Calculated properties

In2PbBr2I2 (C2/m); DFT-PBEsol; formation energy: -0.75 eV/atom
AgIrZn<sub>2</sub> (I-4m2, #119); DFT-HSE06; density of states within about 0.2 eV of the Fermi level: 0.332 states/eV per atom; mean Fermi velocity: 7.992 10⁵ m/s
Pd3B2 (R-3c); PET-OMAD-S (machine-learned potential); elastic constant C44: 95.32 GPa; Poisson's ratio (Hill average): 0.357; longitudinal speed of sound in a polycrystal: 5.568 km/s; transverse speed of sound in a polycrystal: 2.623 km/s; elastic Debye temperature: 387.9 K
TiNbAl<sub>2</sub> (Pmn2<sub>1</sub>, #31); DFT-PBEsol; bulk modulus: 137 GPa
Ag4BrCl3 (Amm2); DFT-PBEsol; computed band gap: 1.01 eV
NaBC (P6<sub>3</sub>/mmc, #194); M11; computed smallest direct gap: 5.710 eV
RuPt<sub>2</sub>Au (P4/mmm, #123); PBEsol+DMFT; largest lasting moment of a d shell in the paramagnet: 0.322 μB; largest instantaneous moment of a d shell: 1.622 μB; mass enhancement of the quasiparticles: 1.162
antiperovskite La<sub>3</sub>InO (Pm-3m, #221); DFT-HSE06; volume: 26.2 Å³/atom